According to AM05, monoclinic InGa3As2SbP [Pm, No. 6] has an energy of mixing from InGa3As2Sb2 and InGa3As2P2 in the Amm2 structure of 23.94 meV/atom.